DFT results

MgIn5Se8 (space group I-4m2), Va_In^0 (4-fold site), 28-atom supercell
functional: DFT-r2SCAN
average outward breathing displacement of the defect's nearest neighbours: 0.003 angstrom
largest displacement of a host atom: 0.097 angstrom

Pd5AuIn3 (space group P63/mcm), neutral Au vacancy, 36-atom cell
functional: DFT-r2SCAN
average outward breathing displacement of the defect's nearest neighbours: -0.068 angstrom
largest displacement of a host atom: 0.315 angstrom

HfMnPd6 (space group P4/mmm), Va_Mn^0, 32-atom supercell
functional: DFT-r2SCAN
average outward breathing displacement of the defect's nearest neighbours: 0.001 angstrom
largest displacement of a host atom: 0.016 angstrom

Ti2Mo8Ge3Si3 (space group P1), Va_Ge^0 (next to 2 Ge and 8 Mo), 32-atom supercell
functional: DFT-r2SCAN
average outward breathing displacement of the defect's nearest neighbours: -0.046 angstrom
largest displacement of a host atom: 0.225 angstrom

BaTeSe2 (space group C2/c), Va_Ba^0, 32-atom supercell
functional: DFT-PBEsol
average outward breathing displacement of the defect's nearest neighbours: -0.012 angstrom
largest displacement of a host atom: 0.165 angstrom

Cs2TiSb2 (space group Ibam), Va_Cs^0, 30-atom supercell
functional: DFT-r2SCAN
average outward breathing displacement of the defect's nearest neighbours: -0.036 angstrom
largest displacement of a host atom: 0.309 angstrom

Au2Ag2SnBi (space group I4mm), neutral Bi vacancy, 30-atom cell
functional: DFT-r2SCAN
average outward breathing displacement of the defect's nearest neighbours: -0.040 angstrom
largest displacement of a host atom: 0.132 angstrom

K2CdSnS4 (space group C2), neutral S vacancy (site 1 of 2), 32-atom cell
functional: DFT-HSE06
average outward breathing displacement of the defect's nearest neighbours: -0.454 angstrom
largest displacement of a host atom: 0.982 angstrom

TiV5Sb2 (space group P-4m2), Va_V^0 (site 1 of 2), 32-atom supercell
functional: DFT-r2SCAN
average outward breathing displacement of the defect's nearest neighbours: 0.025 angstrom
largest displacement of a host atom: 0.081 angstrom

Sc5ZrSb6 (space group C2/m), Va_Sc^0 (site 2 of 3), 48-atom supercell
functional: DFT-r2SCAN
average outward breathing displacement of the defect's nearest neighbours: -0.039 angstrom
largest displacement of a host atom: 0.049 angstrom

PdNi7Ge2Si6 (space group Pm), neutral Ni vacancy (next to 4 Ni and 6 Si), 32-atom cell
functional: DFT-r2SCAN
average outward breathing displacement of the defect's nearest neighbours: -0.036 angstrom
largest displacement of a host atom: 0.177 angstrom

LaYPS (space group R3m), Va_Y^0, 52-atom supercell
functional: DFT-r2SCAN
average outward breathing displacement of the defect's nearest neighbours: 0.104 angstrom
largest displacement of a host atom: 0.124 angstrom

RuAgBi2O6 (space group R3), neutral O vacancy (site 1 of 2), 30-atom cell
functional: DFT-r2SCAN
average outward breathing displacement of the defect's nearest neighbours: 0.077 angstrom
largest displacement of a host atom: 0.255 angstrom

Pb4S3Se (space group Pmm2), Va_S^0 (site 1 of 2), 32-atom supercell
functional: rVV10
average outward breathing displacement of the defect's nearest neighbours: -0.073 angstrom
largest displacement of a host atom: 0.350 angstrom

Sn3Ge3Se5Te (space group P3m1), Ge_Sn^0 (site 2 of 3), 36-atom supercell
functional: DFT-PBEsol
average outward breathing displacement of the defect's nearest neighbours: -0.103 angstrom
largest displacement of a host atom: 0.130 angstrom

Ba3Cu3Si2 (space group R-3m), neutral Cu-on-Si antisite, 32-atom cell
functional: DFT-r2SCAN
average outward breathing displacement of the defect's nearest neighbours: -0.044 angstrom
largest displacement of a host atom: 0.266 angstrom

Nb7Mo (space group P4/mmm), Va_Nb^0 (site 3 of 4), 32-atom supercell
functional: DFT-r2SCAN
average outward breathing displacement of the defect's nearest neighbours: -0.038 angstrom
largest displacement of a host atom: 0.053 angstrom

Sr3PtGa3Ge2 (space group P31m), Va_Sr^0, 27-atom supercell
functional: DFT-r2SCAN
average outward breathing displacement of the defect's nearest neighbours: -0.196 angstrom
largest displacement of a host atom: 1.049 angstrom

BaMg2AgSi (space group I4mm), neutral Ag vacancy, 25-atom cell
functional: DFT-r2SCAN
average outward breathing displacement of the defect's nearest neighbours: 0.135 angstrom
largest displacement of a host atom: 0.345 angstrom

V6SiC3 (space group P2_1/m), neutral vanadium antisite on the Si site, 40-atom supercell
functional: DFT-r2SCAN
average outward breathing displacement of the defect's nearest neighbours: 0.019 angstrom
largest displacement of a host atom: 0.074 angstrom

CaYPd6 (space group P-6m2), Ca_Pd^0 (site 2 of 2), 24-atom supercell
functional: DFT-r2SCAN
average outward breathing displacement of the defect's nearest neighbours: 0.063 angstrom
largest displacement of a host atom: 0.223 angstrom

Hf2TiC3 (space group P-3m1), Va_Hf^0 (site 2 of 2), 48-atom supercell
functional: DFT-r2SCAN
remark: doubtful: the cell's symmetry or starting geometry may have kept it from a lower structure
average outward breathing displacement of the defect's nearest neighbours: 0.082 angstrom
largest displacement of a host atom: 0.085 angstrom

Y4RuPt3 (space group P4/mmm), neutral Ru-on-Y antisite (14-fold site), 32-atom cell
functional: DFT-r2SCAN
average outward breathing displacement of the defect's nearest neighbours: -0.109 angstrom
largest displacement of a host atom: 0.236 angstrom

HfNbZn2 (space group P4/mmm), neutral Hf vacancy, 32-atom cell
functional: DFT-r2SCAN
average outward breathing displacement of the defect's nearest neighbours: -0.072 angstrom
largest displacement of a host atom: 0.077 angstrom